Simulation summary

Zr(OH)<sub>3</sub>-NHZr(OH)<sub>3</sub> + HCl reaction in water (Zr–N cleavage, cluster model of an oxidized Zr nitride surface), 3 more waters included explicitly, 1 mol dm⁻³ etchant with its components already associated, metal first takes up the new ligand / ωB97M-V/SMD//B3LYP-D4 (remark: this method missed its lab check; rough, as its top isn't a saddle; the metal has fewer neighbors than in many solids, so may react far more easily than its film; the metal may hold too few waters; ωB97M-V's barriers on metals are below measured ones; forms with a further bridge, which can be much lower, were left out) / free energy of activation ΔG<sub>act</sub> (25 °C, max. rise from reactants or any prior minimum) 69.0 kJ mol⁻¹ / log10(k<sub>Eyring</sub>/s⁻¹) per bond at 25 °C with 1 mol/L pre-associated etchant 0.7
Si-O bond-breaking step in wet etching of Ti silicate by aqueous HF<sub>2</sub>⁻ (cluster model Si(OH)<sub>3</sub>-OTi(OH)<sub>3</sub>), 3 additional explicit H₂O, etchant at 1 mol L⁻¹, associative reaction path / r2SCAN-D4/SMD//B3LYP-D4 (remark: this method missed its lab check; the metal has fewer neighbors than in many solids, so may react far more easily than its film; the metal may hold too few waters; forms with a further bridge, which can be much lower, were left out) / free energy of activation ΔG<sub>act</sub> (25 °C, max. rise from reactants or any prior minimum) 48.7 kJ mol⁻¹ / log10 of the per-bond transition state theory rate in s⁻¹ at 25 °C in 1 M etchant 4.3
Sn(OH)<sub>3</sub>-NHSn(OH)<sub>3</sub> + HF reaction in water (Sn–N cleavage, cluster model of an oxidized Sn nitride surface), explicit solvation by 3 further H2O, 1 mol dm⁻³ etchant, mechanism in which the metal first coordinates the new ligand / ωB97M-V/SMD//B3LYP-D4 (remark: this method missed its lab check; the metal has fewer neighbors than in many solids, so may react far more easily than its film; the metal may hold too few waters; ωB97M-V's barriers on metals are below measured ones; forms with a further bridge, which can be much lower, were left out) / free energy of activation ΔG<sub>act</sub> (25 °C, max. rise from reactants or any prior minimum) 55.7 kJ mol⁻¹ / log10 of the per-bond transition state theory rate in s⁻¹ at 25 °C in 1 M etchant 3.0
wet-chemical oxidation of the Si-H bond in a Si(SiH<sub>3</sub>)<sub>3</sub>-H cluster representing silicon by aqueous ClO⁻, +3 explicit H2O, 1 M etchant, 1-step oxidation, alternative to the lowest route found / ωB97M-V/C-PCM//B3LYP-D4 (remark: this method missed its lab check) / free energy of activation ΔG<sub>act</sub> (25 °C, max. rise from reactants or any prior minimum) 98.0 kJ mol⁻¹
the aqueous cleavage of the Si-H bond of Si(OSiH3)3-H (a cluster model of silicon's native oxide) by OH⁻ with N(CH3)4⁺, 3 further explicit waters, etchant at 1 mol/L, its parts already together, associative path / r2SCAN-D4/SMD//B3LYP-D4 (remark: this method missed its lab check) / free energy of activation ΔG<sub>act</sub> (25 °C, max. rise from reactants or any prior minimum) 43.4 kJ mol⁻¹ / log10(k<sub>Eyring</sub>/s⁻¹) per bond at 25 °C with 1 mol/L pre-associated etchant 5.2
aqueous Si-N scission of Si(OH)<sub>3</sub>-NHSiH<sub>3</sub> (SiN cluster model) by 2 HF, extra explicit H2O: 3, etchant: 1 mol/L, preassociated, mechanism: associative / LC-ωPBE-D3(BJ)/SMD//B3LYP-D4 (remark: this method missed its lab check; ωB97M-V's Si-N barriers are far below those from measured etch rates) / free energy of activation ΔG<sub>act</sub> (25 °C, max. rise from reactants or any prior minimum) 38.4 kJ mol⁻¹ / log10(k<sub>Eyring</sub>/s⁻¹) per bond at 25 °C with 1 mol/L pre-associated etchant 6.1
reaction of the HF<sub>2</sub>⁻ anion with Si(OSiH<sub>3</sub>)<sub>3</sub>–OH (model compound for SiO<sub>2</sub>) that cleaves the Si–O linkage in water, 3 additional explicit H₂O, etchant at 1 mol L⁻¹, associative reaction path / LC-ωPBE-D3(BJ)/SMD//B3LYP-D4 (remark: this method missed its lab check) / free energy of activation ΔG<sub>act</sub> (25 °C, max. rise from reactants or any prior minimum) 57.3 kJ mol⁻¹ / log10 of the per-bond transition state theory rate in s⁻¹ at 25 °C in 1 M etchant 2.8
Si–Si cleavage through HF-assisted water attack on Si(SiH<sub>3</sub>)<sub>2</sub>(OH)-SiH<sub>3</sub> (a molecular model of silicon) in aqueous solution, 3 additional explicit H₂O, etchant at 1 mol L⁻¹, associative reaction path / ωB97M-V/C-PCM//B3LYP-D4 (remark: this method missed its lab check) / free energy of activation ΔG<sub>act</sub> (25 °C, max. rise from reactants or any prior minimum) 140.1 kJ mol⁻¹ / log10 of the per-bond transition state theory rate in s⁻¹ at 25 °C in 1 M etchant -11.7
reaction of the OH⁻ anion with AlF<sub>2</sub>(H<sub>2</sub>O)–OAl(OH)<sub>2</sub>(H<sub>2</sub>O) (model compound for Al<sub>2</sub>O<sub>3</sub>) that cleaves the Al–O linkage in water, microsolvated by 3 additional H2O, c(etchant) = 1 mol/L, bond hydrolysis / ωB97M-V/C-PCM//B3LYP-D4 (remark: this method missed its lab check; the metal has fewer neighbors than in many solids, so may react far more easily than its film; the metal may hold too few waters; ωB97M-V's barriers on metals are below measured ones; forms with a further bridge, which can be much lower, were left out) / free energy of activation ΔG<sub>act</sub> (25 °C, max. rise from reactants or any prior minimum) 9.3 kJ mol⁻¹ / log10 of the per-bond transition state theory rate in s⁻¹ at 25 °C in 1 M etchant 11.2
the aqueous cleavage of the Si-N bond of Si(CH3)(NH2)2-NHSiH3 (a cluster model of SiCN) by HF2⁻, 3 further explicit waters, etchant at 1 mol/L, an alternative to the lowest path found, associative path / r2SCAN-D4/SMD//B3LYP-D4 (remark: this method missed its lab check; ωB97M-V's Si-N barriers are far below those from measured etch rates) / free energy of activation ΔG<sub>act</sub> (25 °C, max. rise from reactants or any prior minimum) 70.3 kJ mol⁻¹
the aqueous cleavage of the In-O bond of In(OH)2(H2O)-OIn(OH)2(H2O) (a cluster model of In2O3) by oxalic acid, 3 further explicit waters, etchant at 1 mol/L, a path on which the metal first binds the new group / r2SCAN-D4/SMD//B3LYP-D4 (remark: this method missed its lab check; rough, as its top isn't a saddle; the metal has fewer neighbors than in many solids, so may react far more easily than its film; the metal may hold too few waters; ωB97M-V's barriers on metals are below measured ones; forms with a further bridge, which can be much lower, were left out) / free energy of activation ΔG<sub>act</sub> (25 °C, max. rise from reactants or any prior minimum) 52.6 kJ mol⁻¹ / log10 of the per-bond transition state theory rate in s⁻¹ at 25 °C in 1 M etchant 3.6
Si–Si cleavage through H<sub>3</sub>PO<sub>4</sub>-assisted water attack on SiH(SiH<sub>3</sub>)<sub>2</sub>-SiH<sub>3</sub> (a molecular model of silicon) in aqueous solution, 3 additional explicit H₂O, etchant at 1 mol L⁻¹, associative reaction path / ωB97M-V/SMD//B3LYP-D4 (remark: this method missed its lab check) / free energy of activation ΔG<sub>act</sub> (25 °C, max. rise from reactants or any prior minimum) 161.7 kJ mol⁻¹ / log10 of the per-bond transition state theory rate in s⁻¹ at 25 °C in 1 M etchant -15.5 / log_10 of the per-bond second-order Eyring rate constant (M⁻¹ s⁻¹) at 25 °C in the dilute limit -15.5
the aqueous cleavage of the B-O bond of B(OH)2-OSi(OH)3 (a cluster model of borosilicate glass) by NH2O⁻, 3 further explicit waters, etchant at 1 mol/L, associative path / LC-ωPBE-D3(BJ)/SMD//B3LYP-D4 (remark: this method missed its lab check) / free energy of activation ΔG<sub>act</sub> (25 °C, max. rise from reactants or any prior minimum) 50.9 kJ mol⁻¹ / log10 of the per-bond transition state theory rate in s⁻¹ at 25 °C in 1 M etchant 3.9
aqueous cleavage of the Si-O bond of SiF3-OB(OH)3⁻ (a cluster model of borosilicate glass) by water, associative mechanism, in pure water, 3 extra water molecules treated explicitly / LC-ωPBE-D3(BJ)/SMD//B3LYP-D4 (remark: this method missed its lab check; rough, as its top isn't a saddle) / free energy of activation ΔG<sub>act</sub> (25 °C, max. rise from reactants or any prior minimum) 30.7 kJ mol⁻¹ / common logarithm of the transition-state theory (TST) rate per bond per second in pure water at 25 °C 7.4
aqueous cleavage of the B-O bond of [BF3-OH]⁻ by HF with H3O⁺, microsolvated by 3 additional H2O, c(preassociated etchant) = 1 mol/L, direct path without an adduct / r2SCAN-D4/SMD//B3LYP-D4 (remark: this method missed its lab check) / free energy of activation ΔG<sub>act</sub> (25 °C, max. rise from reactants or any prior minimum) 83.0 kJ mol⁻¹ / log10(k<sub>Eyring</sub>/s⁻¹) per bond at 25 °C with 1 mol/L pre-associated etchant -1.7
Sn-O cleavage by aqueous HO<sub>2</sub>⁻ (O-O bond preserved) in a Sn(OH)<sub>3</sub>-OSn(OH)<sub>3</sub> cluster representing SnO<sub>2</sub>, explicit solvation by 3 further H2O, 1 mol dm⁻³ etchant, mechanism in which the metal first coordinates the new ligand / r2SCAN-D4/SMD//B3LYP-D4 (remark: this method missed its lab check; the metal has fewer neighbors than in many solids, so may react far more easily than its film; the metal may hold too few waters; ωB97M-V's barriers on metals are below measured ones; forms with a further bridge, which can be much lower, were left out) / free energy of activation ΔG<sub>act</sub> (25 °C, max. rise from reactants or any prior minimum) 39.8 kJ mol⁻¹ / log10 of the per-bond transition state theory rate in s⁻¹ at 25 °C in 1 M etchant 5.8
aqueous cleavage of the Si-N bond of Si(NH2)2F-NHSiH3 (a cluster model of silicon nitride) by water (helped by NH4⁺), 3 additional explicit H₂O, etchant at 1 mol L⁻¹, associative reaction path / ωB97M-V/SMD//B3LYP-D4 (remark: this method missed its lab check; ωB97M-V's Si-N barriers are far below those from measured etch rates) / free energy of activation ΔG<sub>act</sub> (25 °C, max. rise from reactants or any prior minimum) 45.7 kJ mol⁻¹ / log10 of the per-bond transition state theory rate in s⁻¹ at 25 °C in 1 M etchant 4.8 / log_10 of the per-bond second-order Eyring rate constant (M⁻¹ s⁻¹) at 25 °C in the dilute limit 4.8
the aqueous cleavage of the Si-O bond of Si(OH)3-OSi(OH)3 (a cluster model of SiO2) by HCl, 3 further explicit waters, etchant at 1 mol/L, its parts already together, an alternative to the lowest path found, direct path with no adduct / ωB97M-V/SMD//B3LYP-D4 (remark: this method missed its lab check) / free energy of activation ΔG<sub>act</sub> (25 °C, max. rise from reactants or any prior minimum) 83.7 kJ mol⁻¹
cleavage of the Zr–O bond by aqueous F⁻ in the Zr(OH)<sub>3</sub>-OZr(OH)<sub>3</sub> cluster model of ZrO<sub>2</sub>, +3 explicit H₂O, c(etchant) = 1 mol/L, metal first coordinates the entering group, alternative to the most favorable path found / ωB97M-V/SMD//B3LYP-D4 (remark: this method missed its lab check; the metal has fewer neighbors than in many solids, so may react far more easily than its film; the metal may hold too few waters; ωB97M-V's barriers on metals are below measured ones; forms with a further bridge, which can be much lower, were left out) / free energy of activation ΔG<sub>act</sub> (25 °C, max. rise from reactants or any prior minimum) 53.9 kJ mol⁻¹
H<sub>2</sub>SO<sub>4</sub>-promoted Si–N hydrolysis of the silicon nitride model cluster Si(NHSiH<sub>3</sub>)<sub>2</sub>(OH)-NHSiH<sub>3</sub> in water, 1 M pre-complexed etchant, +3 explicit H2O, associative route, alternative to the lowest route found / ωB97M-V/C-PCM//B3LYP-D4 (remark: this method missed its lab check; ωB97M-V's Si-N barriers are far below those from measured etch rates) / free energy of activation ΔG<sub>act</sub> (25 °C, max. rise from reactants or any prior minimum) 29.4 kJ mol⁻¹
aqueous reaction SiF<sub>3</sub>-NHSiH<sub>3</sub> + H<sub>3</sub>PO<sub>4</sub> + H<sub>3</sub>O⁺ (Si–N cleavage, silicon nitride cluster model), extra explicit H2O: 3, etchant: 1 mol/L, preassociated, mechanism: associative / PBE0-D3(BJ)/SMD//B3LYP-D4 (remark: this method missed its lab check; ωB97M-V's Si-N barriers are far below those from measured etch rates) / free energy of activation ΔG<sub>act</sub> (25 °C, max. rise from reactants or any prior minimum) 54.6 kJ mol⁻¹ / log10(k<sub>Eyring</sub>/s⁻¹) per bond at 25 °C with 1 mol/L pre-associated etchant 3.2
Si–Br bond scission via acid hydrolysis with H<sub>3</sub>O⁺(aq) in the post-halogen-etch silicon model cluster SiH(SiH<sub>3</sub>)<sub>2</sub>–Br, 3 additional explicit H₂O, etchant at 1 mol L⁻¹, associative reaction path / ωB97M-V/SMD//B3LYP-D4 (remark: this method missed its lab check; probably too high, as the hydronium must stay beside the bond) / free energy of activation ΔG<sub>act</sub> (25 °C, max. rise from reactants or any prior minimum) 57.3 kJ mol⁻¹ / log10 of the per-bond transition state theory rate in s⁻¹ at 25 °C in 1 M etchant 2.8 / log_10 of the per-bond second-order Eyring rate constant (M⁻¹ s⁻¹) at 25 °C in the dilute limit 2.8
aqueous cleavage of the Si-N bond of Si(OSi(OH)3)(OH)2-NHSiH3 (a cluster model of nitride with silica on it) by water (helped by H3PO4), 3 additional explicit H₂O, etchant at 1 mol L⁻¹, associative reaction path / ωB97M-V/C-PCM//B3LYP-D4 (remark: this method missed its lab check; ωB97M-V's Si-N barriers are far below those from measured etch rates) / free energy of activation ΔG<sub>act</sub> (25 °C, max. rise from reactants or any prior minimum) 37.7 kJ mol⁻¹ / log10 of the per-bond transition state theory rate in s⁻¹ at 25 °C in 1 M etchant 6.2
Ge–Si bond oxidation in Ge(SiH<sub>3</sub>)(OH)<sub>2</sub>-SiH<sub>3</sub> (SiGe cluster model) by aqueous H<sub>2</sub>O<sub>2</sub>, with 6 extra water molecules treated explicitly, 1 mol L⁻¹ etchant, oxidation via a multistep mechanism / LC-ωPBE-D3(BJ)/SMD//B3LYP-D4 (remark: this method missed its lab check; ωB97M-V's barriers for Ge and SiGe are far above those from measured etch rates) / free energy of activation ΔG<sub>act</sub> (25 °C, max. rise from reactants or any prior minimum) 113.0 kJ mol⁻¹ / log10 of the per-bond transition state theory rate in s⁻¹ at 25 °C in 1 M etchant -7.0